First-principles data

With HSE06 on r2SCAN geometries, we obtain for an O atom (bonded to 1 In and 2 Zn; 3.59 Å from the defect) at an O vacancy holding two H (charge 0; as two H on metals; the missing O was bonded to 3 Ga; nearest metals Ga at 1.6 Å, Ga at 2.1 Å, Ga at 2.8 Å, Ga at 2.9 Å and Zn at 3.3 Å) in a-InGaZnO4 (cooling rate 3 K/ps) (remark: such values missed their lab check; a learned potential made the glass; includes a lasting rearrangement of the glass) a nuclear quadrupole coupling constant C_Q of ¹⁷O of 4.32 MHz.